Relaxed structures from a DFT study of an ordered monolayer of the phosphonic acid C6H7O3P (R-PO(OH)2 → RPO3H* + ½ H2, R = phenyl) on bare Cu(110)

They can include metastable forms, forms that only their symmetry keeps from distorting, and reference structures, such as a clean host or a free molecule. Many lattices were held, and may come from another functional. Learned potentials proposed many of the starting structures, and made any amorphous part.

A slab (12 C, 30 Cu, 12 H, 6 O and 2 P atoms), relaxed in rev-vdW-DF2 with the first 10 atoms held:
62
Lattice="2.5175 7.1206 0 -5.035 3.5603 0 0 0 36" pbc="T T F"
Cu -1.259 1.78 1
Cu -3.776 5.34 1
Cu -1.259 5.34 1
Cu 1.259 5.34 1
Cu -1.259 8.901 1
Cu 0 0 2.259
Cu -2.518 3.56 2.259
Cu 0 3.56 2.259
Cu -2.517 7.121 2.259
Cu 0 7.121 2.259
Cu -1.257 1.777 3.545
Cu -3.774 5.337 3.531
Cu -1.261 5.341 3.524
Cu 1.259 5.346 3.542
Cu -1.26 8.903 3.552
Cu -2.528 3.544 4.844
Cu 0.005 3.561 4.831
Cu -2.505 7.132 4.838
Cu 0.008 7.132 4.866
Cu 2.506 7.116 4.865
Cu -3.804 5.344 6.033
Cu -1.226 5.326 6.036
Cu -1.287 1.812 6.145
Cu 1.295 5.322 6.152
Cu -1.264 8.9 6.192
Cu -0.015 0.021 7.378
Cu 0.002 3.61 7.358
Cu -2.523 3.653 7.38
Cu -2.505 7.036 7.362
Cu -0.004 7.059 7.364
O -2.701 5.433 8.691
O 0.128 3.047 9.293
O -4.789 4.082 9.334
O -0.225 7.135 9.303
H -1.244 2.674 9.565
P -3.973 5.386 9.569
O -2.29 2.566 9.651
H -2.128 9.779 9.898
P -0.478 8.362 10.143
O -1.988 8.8 10.194
H -1.469 4.772 10.922
C -3.473 5.497 11.293
H 1.111 6.212 11.315
C -2.184 5.104 11.68
C 0.03 8.014 11.829
H -0.331 2.76 11.959
C 0.83 6.899 12.115
C 0.667 2.432 12.256
H -3.505 2.629 12.636
C -0.366 8.879 12.861
C -1.814 5.168 13.024
H -0.811 4.86 13.322
C 1.237 6.658 13.429
H 1.852 5.781 13.649
C -3.983 6.073 13.594
C -2.708 5.652 13.981
C 0.037 8.627 14.172
H 0.348 2.896 14.337
C 0.84 7.518 14.455
H -2.791 2.182 14.973
H -2.404 5.714 15.03
H 1.158 7.324 15.483

A slab (12 C, 30 Cu, 12 H, 6 O and 2 P atoms), relaxed in rev-vdW-DF2 with the first 10 atoms held:
62
Lattice="-7.5525 7.1206 0 -2.5175 -3.5603 0 0 0 36" pbc="T T F"
Cu -3.776 -1.78 1
Cu -1.259 -1.78 1
Cu -6.294 1.78 1
Cu -3.776 1.78 1
Cu -6.294 5.34 1
Cu -5.035 0 2.259
Cu -2.518 0 2.259
Cu 0 0 2.259
Cu -7.553 3.56 2.259
Cu -5.035 3.56 2.259
Cu -3.778 -1.774 3.547
Cu -1.262 -1.776 3.539
Cu -6.29 1.773 3.532
Cu -3.776 1.775 3.543
Cu -6.296 5.343 3.523
Cu -2.525 -3.552 4.843
Cu -2.522 0.014 4.846
Cu -7.555 3.558 4.813
Cu -5.032 3.553 4.823
Cu -5.033 -0.014 4.864
Cu -6.307 5.333 6.035
Cu -3.754 -1.776 6.126
Cu -1.268 -1.766 6.112
Cu -6.296 1.772 6.1
Cu -3.803 1.775 6.114
Cu -2.494 0.024 7.341
Cu -7.573 3.572 7.304
Cu -5.065 3.573 7.314
Cu -5.06 -0.01 7.392
Cu -7.534 7.083 7.388
O -8.773 3.067 8.989
O -5.887 4.087 9.077
O -5.359 -0.548 9.245
O -2.461 0.453 9.255
P -8.265 1.878 9.829
H -6.311 2.875 9.813
H -2.874 -0.753 9.947
P -2.29 1.807 9.991
O -6.768 2.06 10.243
O -3.267 -1.643 10.301
H -8.569 4.976 10.481
H -4.508 3.229 11.313
C -8.004 5.069 11.41
C -6.621 5.292 11.388
C -3.07 1.656 11.603
C -4.145 2.458 11.993
H -1.703 0.096 12.203
C -2.559 0.703 12.496
H -2.193 -2.353 12.632
H -7.352 2 12.571
C -8.668 4.943 12.63
C -5.912 5.395 12.594
C -4.723 2.279 13.252
H -5.557 2.913 13.556
C -3.144 0.519 13.746
C -7.962 5.054 13.83
C -6.585 5.281 13.81
C -4.237 1.303 14.122
H -2.749 -0.242 14.424
H -6.026 5.37 14.746
H -8.488 4.953 14.784
H -4.707 1.156 15.098

A slab (12 C, 30 Cu, 12 H, 6 O and 2 P atoms), relaxed in rev-vdW-DF2 with the first 10 atoms held:
62
Lattice="-7.5525 7.1206 0 -2.5175 -3.5603 0 0 0 36" pbc="T T F"
Cu -3.776 -1.78 1
Cu -1.259 -1.78 1
Cu -6.294 1.78 1
Cu -3.776 1.78 1
Cu -6.294 5.34 1
Cu -5.035 0 2.259
Cu -2.518 0 2.259
Cu 0 0 2.259
Cu -7.553 3.56 2.259
Cu -5.035 3.56 2.259
Cu -3.775 -1.769 3.523
Cu -3.785 1.796 3.549
Cu -8.809 5.341 3.525
Cu -6.289 5.324 3.536
Cu -6.295 1.767 3.563
Cu -2.518 0.029 4.801
Cu -7.545 3.532 4.82
Cu -10.059 3.557 4.815
Cu -5.042 0.011 4.868
Cu -5.05 3.549 4.898
Cu -3.756 -1.739 6.036
Cu -1.261 -1.777 6.066
Cu -3.793 1.797 6.139
Cu -6.304 5.322 6.1
Cu -6.278 1.727 6.178
Cu -2.536 -3.539 7.309
Cu -2.502 0.049 7.27
Cu -7.591 3.555 7.258
Cu -4.977 -0.068 7.462
Cu -5.019 3.536 7.473
O -1.319 0.377 8.927
O -7.692 3.306 9.17
O -4.397 -0.676 9.278
O -5.181 3.604 9.45
H -1.704 -0.929 9.67
P -3.697 -1.903 9.84
H -8.667 2.497 9.803
O -2.153 -1.747 10.068
P -6.556 3.896 10.051
O -6.842 5.422 10.258
H -6.051 1.209 11.119
H -3.72 2.103 11.278
C -1.759 1.211 11.477
C -6.796 3.17 11.677
C -3.038 1.549 11.931
C -6.488 1.823 11.913
H -2.398 -3.315 11.953
C -0.878 0.503 12.312
H -7.642 4.98 12.488
C -7.39 3.939 12.688
C -3.421 1.182 13.225
C -6.761 1.263 13.162
H -4.009 3.774 13.345
C -1.276 0.132 13.593
H -4.412 1.449 13.59
C -7.651 3.374 13.936
C -2.55 0.472 14.051
H -0.584 -0.419 14.235
C -7.332 2.036 14.176
H -8.107 3.983 14.721
H -2.869 0.184 15.056
H -7.542 1.585 15.15

A slab (12 C, 30 Cu, 12 H, 6 O and 2 P atoms), relaxed in rev-vdW-DF2 with the first 10 atoms held:
62
Lattice="-7.5525 7.1206 0 -2.5175 -3.5603 0 0 0 36" pbc="T T F"
Cu -3.776 -1.78 1
Cu -1.259 -1.78 1
Cu -6.294 1.78 1
Cu -3.776 1.78 1
Cu -6.294 5.34 1
Cu -5.035 0 2.259
Cu -2.518 0 2.259
Cu 0 0 2.259
Cu -7.553 3.56 2.259
Cu -5.035 3.56 2.259
Cu -3.773 -1.796 3.536
Cu -6.298 1.796 3.531
Cu -3.776 1.777 3.525
Cu -8.809 5.334 3.547
Cu -6.295 5.353 3.548
Cu -5.038 -0.004 4.794
Cu -2.517 -0.031 4.834
Cu -5.036 3.585 4.819
Cu -7.548 3.581 4.871
Cu -7.555 7.114 4.869
Cu -3.796 -1.815 6.092
Cu -6.283 1.817 6.074
Cu -3.777 1.768 6.065
Cu -8.807 5.322 6.137
Cu -6.287 5.379 6.139
Cu -5.047 0.001 7.258
Cu -2.588 -0.027 7.318
Cu -4.976 3.57 7.278
Cu -0.019 0.005 7.414
Cu -7.511 3.587 7.428
O -4.593 3.691 9.163
O -2.812 -0.168 9.26
O -0.289 0.161 9.319
O -7.123 3.44 9.36
H -3.759 -1.04 9.96
P -1.598 0.357 10.086
H -7.994 2.475 10.099
P -5.807 3.852 10.091
O -4.396 -1.701 10.44
H -5.092 1.063 10.438
O -5.963 5.307 10.642
H -8.663 4.712 10.732
C -5.22 1.505 11.429
C -5.586 2.853 11.56
C -1.575 -0.509 11.656
C -8.845 5.238 11.67
H -4.758 -0.324 12.448
C -5.029 0.725 12.566
H -2.05 1.229 12.85
C -5.739 3.415 12.835
C -1.832 0.161 12.859
H -8.619 3.47 12.873
C -8.816 4.544 12.877
H -5.994 4.471 12.932
C -5.191 1.284 13.837
C -5.545 2.627 13.97
C -1.503 -1.902 14.078
C -1.792 -0.537 14.067
H -5.041 0.664 14.725
H -1.985 -0.005 15.003
H -5.661 3.073 14.962
H -9.033 4.67 15.023

A slab (6 C, 18 Cu, 6 H, 3 O and 1 P atoms), relaxed in rev-vdW-DF2 with the first 6 atoms held:
34
Lattice="-5.035 3.5603 0 -2.5175 -3.5603 0 0 0 36" pbc="T T F"
Cu -3.776 -1.78 1
Cu -1.259 -1.78 1
Cu -3.776 1.78 1
Cu -5.035 0 2.259
Cu -2.518 0 2.259
Cu 0 0 2.259
Cu -3.775 -1.78 3.547
Cu -6.293 1.778 3.531
Cu -3.779 1.781 3.549
Cu -2.519 -3.555 4.824
Cu -5.036 -0.01 4.843
Cu -2.518 0.005 4.838
Cu -3.788 -1.762 6.139
Cu -1.248 -1.766 6.052
Cu -3.765 1.75 6.134
Cu -7.542 -0.006 7.299
Cu -5.033 0.014 7.397
Cu -2.515 -0.01 7.382
O -6.379 0.458 8.953
O -1.767 -0.552 9.187
P -1.771 -1.944 9.876
H -1.186 0.59 9.974
H -3.92 1.262 10.149
O -3.215 -2.193 10.444
C -4.333 1.514 11.132
C -5.714 1.711 11.291
H -2.408 1.505 12.099
C -3.483 1.644 12.231
C -1.201 -1.52 12.552
H -2.276 -1.369 12.672
C -4.006 1.97 13.485
C -5.379 2.169 13.645
H -3.335 2.08 14.341
H -5.788 2.427 14.625

A slab (6 C, 18 Cu, 6 H, 3 O and 1 P atoms), relaxed in rev-vdW-DF2 with the first 6 atoms held:
34
Lattice="-5.035 3.5603 0 -2.5175 -3.5603 0 0 0 36" pbc="T T F"
Cu -3.776 -1.78 1
Cu -1.259 -1.78 1
Cu -3.776 1.78 1
Cu -5.035 0 2.259
Cu -2.518 0 2.259
Cu 0 0 2.259
Cu -3.776 -1.781 3.533
Cu -3.775 1.78 3.55
Cu -1.263 -1.78 3.551
Cu -5.032 0.007 4.84
Cu -2.517 0.005 4.827
Cu -5.035 3.55 4.841
Cu -3.765 -1.767 6.054
Cu -6.28 1.749 6.134
Cu -3.783 1.803 6.143
Cu -2.508 -0.01 7.301
Cu -2.512 -3.545 7.396
Cu -5.029 -0.005 7.39
O -1.352 0.453 8.948
O -4.2 -0.538 9.196
P -4.262 -1.932 9.863
H -3.695 0.642 9.943
O -3.223 1.451 10.379
H -4.857 3.224 10.745
C -3.204 -1.988 11.314
C -2.384 -3.111 11.501
H -3.878 -0.106 12.163
C -3.255 -0.99 12.301
C -6.667 0.326 12.67
H -6.049 -0.564 12.813
C -2.487 -1.113 13.458
C -1.678 -2.237 13.646
H -2.512 -0.32 14.21
H -6.116 1.229 14.556

A slab (12 C, 42 Cu, 12 H, 6 O and 2 P atoms), relaxed in rev-vdW-DF2 with the first 14 atoms held:
74
Lattice="-7.5525 3.5603 0 -2.5175 -7.1206 0 0 0 36" pbc="T T F"
Cu -3.776 -5.34 1
Cu -8.811 -1.78 1
Cu -6.294 -1.78 1
Cu -3.776 -1.78 1
Cu -1.259 -1.78 1
Cu -6.294 1.78 1
Cu -3.776 1.78 1
Cu -7.552 -3.56 2.259
Cu -5.035 -3.56 2.259
Cu -2.517 -3.56 2.259
Cu -7.552 0 2.259
Cu -5.035 0 2.259
Cu -2.517 0 2.259
Cu 0 0 2.259
Cu -6.297 -1.785 3.53
Cu -3.77 -1.786 3.542
Cu -6.302 1.787 3.549
Cu -3.775 1.779 3.544
Cu -3.772 -5.339 3.556
Cu -8.815 -1.778 3.557
Cu -1.255 -1.783 3.551
Cu -7.563 -3.564 4.838
Cu -5.034 -3.57 4.825
Cu -7.555 -0.009 4.846
Cu -5.036 0.002 4.804
Cu -2.502 0 4.84
Cu -2.526 -7.106 4.865
Cu -2.513 -3.564 4.877
Cu -6.289 -1.789 6.05
Cu -3.775 -1.78 6.111
Cu -1.245 -1.811 6.109
Cu -6.3 1.779 6.144
Cu -3.769 1.764 6.108
Cu -3.76 -5.285 6.178
Cu -8.844 -1.782 6.178
Cu -5.068 -3.558 7.34
Cu -5.003 0.005 7.299
Cu -2.522 0.026 7.339
Cu -7.588 -3.607 7.351
Cu -7.511 -0.052 7.35
Cu -0.007 -0.02 7.403
Cu -2.537 -3.462 7.504
O -6.364 -3.207 8.953
O -1.316 -0.284 8.975
O -7.307 -0.79 9.214
O -2.63 -2.477 9.39
H -4.103 -1.871 9.655
P -6.377 -1.889 9.754
O -4.922 -1.271 9.804
P -1.622 -1.445 9.952
H -7.623 0.52 9.998
O -7.845 1.42 10.427
H -2.693 1.217 10.504
H -8.586 -3.477 10.692
C -6.938 -2.254 11.415
C -2.266 -0.686 11.448
C -2.732 0.638 11.431
C -8.092 -3.042 11.566
H -5.401 -1.103 12.417
C -6.298 -1.715 12.539
H -6.125 -4.88 12.578
C -2.311 -1.428 12.639
C -3.241 1.212 12.597
H -1.942 -2.458 12.653
C -8.608 -3.279 12.84
H -6.991 3.233 12.952
C -6.816 -1.965 13.812
C -2.816 -0.847 13.802
C -3.282 0.471 13.781
C -7.969 -2.74 13.962
H -6.315 -1.549 14.689
H -2.847 -1.428 14.728
H -3.68 0.926 14.691
H -8.375 -2.925 14.959

A slab (12 C, 42 Cu, 12 H, 6 O and 2 P atoms), relaxed in rev-vdW-DF2 with the first 14 atoms held:
74
Lattice="-7.5525 3.5603 0 -2.5175 -7.1206 0 0 0 36" pbc="T T F"
Cu -3.776 -5.34 1
Cu -8.811 -1.78 1
Cu -6.294 -1.78 1
Cu -3.776 -1.78 1
Cu -1.259 -1.78 1
Cu -6.294 1.78 1
Cu -3.776 1.78 1
Cu -7.552 -3.56 2.259
Cu -5.035 -3.56 2.259
Cu -2.517 -3.56 2.259
Cu -7.552 0 2.259
Cu -5.035 0 2.259
Cu -2.517 0 2.259
Cu 0 0 2.259
Cu -3.782 -5.341 3.549
Cu -8.81 -1.787 3.535
Cu -6.282 -1.785 3.539
Cu -3.78 -1.78 3.546
Cu -1.267 -1.774 3.525
Cu -6.294 1.784 3.534
Cu -6.292 -5.34 3.551
Cu -2.528 -7.11 4.838
Cu -7.539 -3.567 4.824
Cu -2.526 -3.58 4.824
Cu -7.553 -0.003 4.805
Cu -2.528 0.023 4.845
Cu -5.032 -3.582 4.871
Cu -5.031 0.016 4.858
Cu -1.277 -1.762 6.036
Cu -8.823 -1.828 6.106
Cu -6.293 -1.776 6.088
Cu -3.787 -1.783 6.1
Cu -6.284 1.811 6.091
Cu -3.781 -5.367 6.196
Cu -6.284 -5.331 6.192
Cu -7.568 0.026 7.245
Cu -2.489 -3.597 7.301
Cu -7.538 -3.534 7.344
Cu -5.003 -3.545 7.422
Cu -5.08 0.045 7.379
Cu -2.557 -0.038 7.371
Cu -7.558 3.509 7.403
O -1.198 -3.299 9.014
O -7.692 2.681 9.223
O -4.874 -2.766 9.318
O -5.643 -0.289 9.269
H -3.405 -1.851 9.352
H -7.996 -1.492 9.428
O -2.618 -1.21 9.357
O -7.342 -2.242 9.474
P -1.175 -1.886 9.666
P -5.853 -1.691 9.817
H -2.41 -3.826 11.446
C -1.061 -2.128 11.438
C -5.758 -1.647 11.61
H -4.815 0.293 11.659
H -7.241 3.074 11.715
H -6.687 -3.589 11.853
C -1.777 -3.169 12.05
C -7.803 2.277 12.209
C -5.166 -0.553 12.255
C -6.222 -2.739 12.361
C -1.679 -3.36 13.427
C -5.034 -0.557 13.645
C -7.71 2.078 13.587
C -6.09 -2.733 13.749
H -2.236 -4.171 13.903
H -4.57 0.295 14.147
C -8.421 1.04 14.195
H -7.072 2.732 14.187
H -6.452 -3.582 14.334
C -5.493 -1.643 14.39
H -8.338 0.881 15.272
H -5.388 -1.642 15.478

A slab (12 C, 42 Cu, 12 H, 6 O and 2 P atoms), relaxed in rev-vdW-DF2 with the first 14 atoms held:
74
Lattice="-7.5525 3.5603 0 -2.5175 -7.1206 0 0 0 36" pbc="T T F"
Cu -3.776 -5.34 1
Cu -8.811 -1.78 1
Cu -6.294 -1.78 1
Cu -3.776 -1.78 1
Cu -1.259 -1.78 1
Cu -6.294 1.78 1
Cu -3.776 1.78 1
Cu -7.552 -3.56 2.259
Cu -5.035 -3.56 2.259
Cu -2.517 -3.56 2.259
Cu -7.552 0 2.259
Cu -5.035 0 2.259
Cu -2.517 0 2.259
Cu 0 0 2.259
Cu -3.776 -5.345 3.546
Cu -8.811 -1.789 3.525
Cu -6.283 -1.787 3.534
Cu -3.779 -1.776 3.548
Cu -1.271 -1.769 3.536
Cu -6.291 1.786 3.54
Cu -3.772 1.777 3.553
Cu -7.538 -3.575 4.83
Cu -2.518 -3.571 4.841
Cu -7.548 0.008 4.775
Cu -0.005 -0.003 4.84
Cu -5.027 -3.585 4.855
Cu -5.03 0.019 4.859
Cu -2.531 0.019 4.867
Cu -8.798 -1.813 6.05
Cu -6.279 -1.788 6.071
Cu -3.773 -1.792 6.1
Cu -1.267 -1.75 6.096
Cu -6.274 1.825 6.134
Cu -3.79 -5.377 6.153
Cu -6.296 -5.334 6.211
Cu -7.56 0.041 7.195
Cu -2.44 -3.612 7.314
Cu -4.984 -3.551 7.378
Cu -7.51 -3.509 7.376
Cu -5.124 0.003 7.378
Cu -2.567 -0.039 7.416
Cu -7.557 3.527 7.384
O -2.92 -0.709 9.244
O -2.401 -6.686 9.292
O -1.984 -4.102 9.285
O -7.612 -2.286 9.264
O -5.512 -0.725 9.316
H -6.843 -1.608 9.359
O -4.314 -2.905 9.483
H -3.436 -3.409 9.588
P -9.118 -1.949 9.754
P -4.182 -1.315 9.819
H -2.188 -0.156 11.547
C -9.073 -1.938 11.55
C -4.074 -1.211 11.609
H -8.899 -4.095 11.665
H -1.693 -3.349 11.737
H -5.943 -2.256 11.969
C -8.957 -3.162 12.232
C -2.969 -0.569 12.191
C -1.608 -4.299 12.271
C -5.083 -1.752 12.42
C -8.932 -3.178 13.626
C -2.881 -0.469 13.582
C -1.594 -4.324 13.667
C -4.988 -1.646 13.807
H -2.021 0.034 14.031
H -8.839 -4.131 14.154
H -1.68 -3.388 14.223
C -9.032 -1.981 14.343
H -5.778 -2.065 14.435
C -3.889 -1.005 14.387
H -9.028 -1.997 15.436
H -3.819 -0.926 15.475

A slab (12 C, 42 Cu, 12 H, 6 O and 2 P atoms), relaxed in rev-vdW-DF2 with the first 14 atoms held:
74
Lattice="7.5525 7.1206 0 -5.035 3.5603 0 0 0 36" pbc="T T F"
Cu -1.259 1.78 1
Cu 1.259 1.78 1
Cu -1.259 5.34 1
Cu 1.259 5.34 1
Cu 3.776 5.34 1
Cu 1.259 8.901 1
Cu 3.776 8.901 1
Cu 0 0 2.259
Cu -2.517 3.56 2.259
Cu 0 3.56 2.259
Cu 2.518 3.56 2.259
Cu 0 7.121 2.259
Cu 2.517 7.121 2.259
Cu 5.035 7.121 2.259
Cu 1.261 1.769 3.539
Cu -1.255 5.341 3.535
Cu 1.261 5.352 3.549
Cu -1.251 1.768 3.553
Cu 3.77 5.354 3.552
Cu 1.258 8.902 3.557
Cu 3.772 8.898 3.559
Cu -2.518 3.532 4.836
Cu 0.008 3.553 4.833
Cu 2.529 3.562 4.833
Cu 5.028 7.124 4.841
Cu 0.005 7.147 4.851
Cu 2.521 7.145 4.897
Cu 2.506 10.661 4.88
Cu 1.27 1.744 6.064
Cu -1.264 1.78 6.144
Cu -1.249 5.313 6.085
Cu 1.262 5.359 6.107
Cu 3.77 5.352 6.156
Cu 1.263 8.907 6.205
Cu 3.766 8.921 6.207
Cu 0.032 3.53 7.334
Cu 2.482 3.559 7.306
Cu -0.062 7.104 7.337
Cu 5.034 7.133 7.329
Cu 0.006 0.04 7.446
Cu -2.456 3.566 7.37
Cu 2.521 7.106 7.456
O 1.289 3.135 9.079
O -0.314 6.398 9.201
O 0.311 0.716 9.283
H -1.442 5.344 9.336
O -2.222 4.656 9.37
O 2.187 6.967 9.378
P 1.366 1.707 9.72
H 4.48 5.425 10.037
P 0.932 6.536 10.124
H 1.257 4.388 10.265
O 1.135 5.163 10.896
C 4.853 5.3 11.059
C 0.545 7.714 11.416
C 1.297 1.956 11.492
H -0.865 2.116 11.488
H 4.018 7.17 11.721
H -1.59 5.416 11.803
C 4.587 6.283 12.012
C 0.047 2.189 12.087
C -2.566 5.605 12.257
C 0.992 7.548 12.735
H 1.549 6.649 13.012
C 5.038 6.119 13.324
C -0.024 2.516 13.44
C 2.389 2.373 13.611
C 0.715 8.532 13.686
H -0.996 2.704 13.901
H 4.83 6.889 14.072
C 1.146 2.612 14.201
H -1.729 6.011 14.2
H 1.06 8.403 14.715
H 1.084 2.869 15.26

A slab (12 C, 42 Cu, 12 H, 6 O and 2 P atoms), relaxed in rev-vdW-DF2 with the first 14 atoms held:
74
Lattice="7.5525 7.1206 0 -5.035 3.5603 0 0 0 36" pbc="T T F"
Cu -1.259 1.78 1
Cu 1.259 1.78 1
Cu -1.259 5.34 1
Cu 1.259 5.34 1
Cu 3.776 5.34 1
Cu 1.259 8.901 1
Cu 3.776 8.901 1
Cu 0 0 2.259
Cu -2.517 3.56 2.259
Cu 0 3.56 2.259
Cu 2.518 3.56 2.259
Cu 0 7.121 2.259
Cu 2.517 7.121 2.259
Cu 5.035 7.121 2.259
Cu 1.256 1.762 3.547
Cu -1.256 5.329 3.546
Cu 1.26 5.341 3.545
Cu 3.778 5.355 3.532
Cu -1.252 1.774 3.564
Cu 1.256 8.917 3.554
Cu 3.775 8.905 3.565
Cu 2.516 3.552 4.8
Cu 0.005 7.125 4.831
Cu 2.521 7.15 4.848
Cu -2.515 3.539 4.859
Cu 0.001 3.54 4.872
Cu 5.044 7.142 4.871
Cu 2.515 10.675 4.898
Cu 3.789 5.354 6.03
Cu 1.26 1.773 6.109
Cu -1.233 5.313 6.11
Cu 1.25 5.363 6.123
Cu -1.278 1.775 6.214
Cu 1.278 8.89 6.185
Cu 3.785 8.916 6.208
Cu 2.54 3.589 7.223
Cu -2.496 3.614 7.385
Cu 0.035 3.572 7.421
Cu 0.009 7.115 7.363
Cu 2.493 7.101 7.398
Cu 5.009 7.062 7.407
Cu 2.507 10.668 7.45
O 3.698 3.813 8.993
O 3.64 6.448 8.983
O 0.05 0.554 9.354
O 0.551 3.131 9.373
O -2.607 4.912 9.424
H -2.023 5.724 9.368
P 3.485 5.146 9.781
P 0.895 1.705 9.851
H 1.434 4.353 10.006
O 2.033 5.069 10.412
H 0.094 6.651 11.032
C 4.664 5.205 11.126
H 4.464 7.346 11.391
C 0.282 7.597 11.541
C 0.924 1.723 11.649
C 4.95 6.432 11.746
H -2.968 3.446 11.763
H -0.212 3.555 11.843
C -3.452 4.248 12.33
C 0.297 2.746 12.373
C 1.211 7.653 12.581
C 5.871 6.478 12.79
H 1.736 6.742 12.882
C 1.481 8.87 13.208
H 6.109 7.433 13.265
C -3.415 4.243 13.723
C 0.335 2.735 13.769
H 2.212 8.916 14.02
H -2.899 3.436 14.25
H -0.143 3.541 14.33
C 0.997 1.706 14.444
H 1.032 1.704 15.536
